DFT results

HISS run on V_O + 2 H near the a-SiO₂/a-InGaZnO₄ interface, 0.7 Å into the amorphous InGaZnO4 from interface 2 (remark: one site in one model; the passivant doesn't stay bonded at the defect; includes a wider rearrangement of the stack; an unsure charge correction; its depth differs with its charge; the same calculation in HSE06 missed its lab check) finished: defect level (+4/+2) above E_V of a-InGaZnO₄ = 3.32 eV
DFT (r2SCAN) run on oxygen-vacancy–sulfur complex near the interface of an amorphous Al₂O₃ film on amorphous InGaZnO₄, 0.7 Å into the amorphous InGaZnO4 from interface 2 (remark: one site in one model; a metastable level in HSE06; the glass itself may hold the carrier; a nearby site is lower; a lower state of another sort isn't counted; includes a wider rearrangement of the stack; the same calculation in HSE06 missed its lab check) finished: defect level (+2/+1) above E_V of a-InGaZnO₄ = 0.90 eV